First-principles data

amorphous SiO2 with a surface OH density of 4.1 nm⁻², reaction O-H* + SiH3(NiPr2) → O-SiH2(NiPr2)* + H2 (first ligand exchange), in-plane supercell area of 1.45 nm²; RPBE//r2SCAN+rVV10 (remark: not checked against measurements; one patch of a glass that a learned potential made); reactant adsorption energy (negative if bound) 0.29 eV
bare GaAs(110) surface, reaction Mg(C5H5)2(g) → MgC5H5* + C5H5* (dissociative adsorption; MgC5H5 goes to the Ga atom and C5H5 to the As atom) at two top atoms that face each other across a trough (bare Ga and bare As), A = 1.35 nm² per surface cell; HSE06-D3(BJ)//r2SCAN+rVV10 (remark: not checked against measurements); adsorption energy before reaction (negative if bound) -1.20 eV; reaction energy relative to the separated reactants 0.53 eV
HfF4(100), ligand transfer F* + HBr → Br* + HF, which hands Br to a top Hf atom (originally bonded to 6 F), 1.52 nm² cell; HSE06-D3(BJ)//r2SCAN+rVV10 (remark: not checked against measurements); adsorption energy before reaction (negative if bound) -0.60 eV; energy of the separated products relative to the separated reactants 0.12 eV; reaction energy with products still adsorbed, relative to the separated reactants -0.26 eV; energy to desorb the gaseous product 0.38 eV
otherwise uncovered (11-20) surface of GaN, reaction H2(g) + C2H5* → H* + C2H6(g) (exchange with a surface group; the molecule's H atom bonds to the surface group's C atom, and the rest of the molecule stays on the surface) at a surface Ga atom, neighbouring N atom carrying H, lateral cell area 1.14 nm²; r2SCAN+rVV10 (remark: not checked against measurements); adsorption energy before reaction (negative if bound) -0.18 eV; reaction energy with both reactants and products at infinite separation 0.28 eV; reaction energy at the most stable site found, from separated reactants to separated products -0.28 eV; energy change from separated reactants to products still adsorbed on the surface -0.16 eV; desorption energy of the volatile product 0.44 eV
bare GaN(10-10) slab with one Mg replacing the nearest like top-layer atom that is not bonded to the active site, reaction Ga(CH3)3(g) → Ga(CH3)2* + CH3* (dissociative adsorption; Ga(CH3)2 goes to the N atom and CH3 to the Ga atom) at two bonded surface atoms (bare Ga and bare N), A = 1.32 nm² per surface cell; r2SCAN+rVV10 (remark: not checked against measurements); adsorption energy before reaction (negative if bound) -1.87 eV; reaction energy relative to the separated reactants -2.41 eV
Ge(100)-(2×1) with 0.5 ML OH and 0.5 ML H, one of each per dimer, every OH on the same side of the dimer row, reaction O-H* + MgCp2 → O-Mg(C5H5)* + CpH (first ligand exchange), A = 1.28 nm² per surface cell; rev-vdW-DF2//r2SCAN+rVV10 (remark: not checked against measurements); adsorption energy before reaction (negative if bound) -0.94 eV; reaction energy with both reactants and products at infinite separation -0.69 eV; reaction energy at the most stable site found, from separated reactants to separated products -0.80 eV; energy change from separated reactants to products still adsorbed on the surface -0.92 eV; desorption energy of the volatile product 0.23 eV
2×1-reconstructed Si(100) surface with each dimer atom capped by a single hydrogen atom, reaction Si-H* + AlH3(NMe3) → Si-AlH2(NMe3)* + H2 (ligand exchange on a hydrogen-ended surface), in-plane supercell area of 1.18 nm²; HSE06-D3(BJ)//r2SCAN+rVV10 with a ωB97M-V cluster correction (remark: not checked against measurements); reactant adsorption energy (negative if bound) -0.53 eV; E_rxn (non-interacting reactants to non-interacting products) -0.53 eV; relative energy of the adsorbed product state before desorption (separated reactants = 0) -0.47 eV
bare TiN(100) facet, reaction SiH2(NHtBu)2 → SiH2(NHtBu)* + NHtBu* (dissociative adsorption), A = 1.16 nm² per surface cell; r2SCAN+rVV10 (remark: not checked against measurements; its electronic state is in doubt); adsorption energy before reaction (negative if bound) -2.53 eV; reaction energy relative to the separated reactants -1.33 eV; reaction energy relative to the separated reactants, product at the best site found -1.48 eV
surface-fluorinated monoclinic ZrO2(-111) (F coverage: 18.0 atoms/nm²), ligand transfer F* + SiCl(CH3)3 → Cl* + SiF(CH3)3, which hands Cl to a top Zr atom (originally bonded to 5 F and 3 O), surface area of 1.33 nm² per cell; ωB97M-V//r2SCAN+rVV10 (remark: not checked against measurements; the starting site has a lower form; the surface is metastable, as it has a lower form); adsorption energy before reaction (negative if bound) -0.66 eV; reaction energy with products still adsorbed, relative to the separated reactants -0.66 eV; reaction energy from the separated reactants to the separated products, in the surface's lowest form found 0.02 eV
bare InSb(110) surface, reaction SiH4(g) → SiH3* + H* (dissociative adsorption; SiH3 goes to the Sb atom and H to the In atom) at two bonded surface atoms (bare In and bare Sb), A = 1.80 nm² per surface cell; r2SCAN+rVV10 (remark: not checked against measurements); adsorption energy before reaction (negative if bound) -0.30 eV; reaction energy relative to the separated reactants 0.68 eV; reaction energy relative to the separated reactants, product at the best site found -0.19 eV
hydroxylated (0001) surface of hexagonal La2O3 with 10.0 OH groups per nm², reaction O-H* + ZrCl4 → O-ZrCl3* + HCl (first ligand exchange), A = 1.20 nm² per surface cell; HSE06-D3(BJ)//r2SCAN+rVV10 (remark: not checked against measurements; a more strongly bound state lies off this path; other bonds change too); adsorption energy before reaction (negative if bound) -4.04 eV
InF3(01-12), ligand transfer F* + SiHCl(CH3)2 → H* + SiFCl(CH3)2, which hands H to a top In atom (originally bonded to 6 F), 1.17 nm² cell; RPBE//r2SCAN+rVV10 (remark: not checked against measurements); adsorption energy before reaction (negative if bound) 0.22 eV
bare In0.5Ga0.5P(110) surface, reaction Ga(CH3)3(g) → Ga(CH3)2* + CH3* (dissociative adsorption; Ga(CH3)2 goes to the P atom and CH3 to the Ga atom) at two bonded surface atoms (bare Ga and bare P), A = 1.36 nm² per surface cell; ωB97M-V//r2SCAN+rVV10 (remark: not checked against measurements; one random arrangement of the alloy); adsorption energy before reaction (negative if bound) -1.17 eV
otherwise clean InP(111)A-(2×2), reaction AsH2C(CH3)3(g) + Cl* → AsHC(CH3)3* + HCl(g) (exchange with a surface group; the molecule's H atom bonds to the surface group's Cl atom, and the rest of the molecule stays on the surface) at a surface In atom, neighbouring P atom carrying H, lateral cell area 1.80 nm²; ωB97M-V//r2SCAN+rVV10 (remark: not checked against measurements); adsorption energy before reaction (negative if bound) -0.96 eV; reaction energy with both reactants and products at infinite separation 0.79 eV; energy change from separated reactants to products still adsorbed on the surface 0.54 eV; desorption energy of the volatile product 0.24 eV
hydroxylated bixbyite In2O3(111) with 3.4 bridging OH/nm², reaction O-H* + SnBr4 → O-SnBr3* + HBr (first ligand exchange), A = 1.78 nm² per surface cell; HSE06-D3(BJ)//r2SCAN+rVV10 (remark: not checked against measurements); adsorption energy before reaction (negative if bound) -2.06 eV; reaction energy with both reactants and products at infinite separation -0.29 eV; reaction energy at the most stable site found, from separated reactants to separated products -0.64 eV; energy change from separated reactants to products still adsorbed on the surface -0.82 eV; desorption energy of the volatile product 0.53 eV
GaN(0001) with H background coverage around the reaction site, reaction NH3(g) + CH3* → NH2* + CH4(g) (exchange with a surface group; the molecule's H atom bonds to the surface group's C atom, and the rest of the molecule stays on the surface) at a surface Al atom next to Ga, θ_H = 0.75 ML, neighbouring Ga site occupied by H, cell area 1.05 nm²; RPBE//r2SCAN+rVV10 (remark: not checked against measurements); adsorption energy before reaction (negative if bound) -1.18 eV; reaction energy with both reactants and products at infinite separation -0.96 eV; energy change from separated reactants to products still adsorbed on the surface -0.77 eV; desorption energy of the volatile product -0.19 eV